DFT results

ThNiAs2 (P4/nmm) was studied in DFT (r2SCAN) (remark: the magnetic order is undecided), where its net moment equals 0.07 μB/atom.